Simulation summary

formula; space group; theory; remark; net magnetic moment [μB/atom]
NaBa2(HF2)F4; C2/m; r2SCAN; -; 0.0
AgHgAuS₂; C2/c; r2SCAN; -; 0.0
LiBiCl₄; P2₁/c; r2SCAN+rVV10; -; 0.0
CsCeCuS₃; Cmcm; r2SCAN; -; 0.0
Ni₆SbTe₂; I4mm; r2SCAN; the magnetic order is undecided; 0.0
K2PbP4O12; I-4; r2SCAN; -; 0.0
Tl₆ZnS₄; P6₃mc; r2SCAN+rVV10; -; 0.0
cubic KCdF₃; Pm3̄m; vdW-DF3-opt2; -; 0.0
C15 LaNi₂; -; r2SCAN; -; 0.0
SrPtCd; Pnma; r2SCAN; -; 0.0
HgZn₂; P6/mmm; r2SCAN+rVV10; -; 0.0
Li₃VS₄; I4̄2m; r2SCAN+rVV10; -; 0.0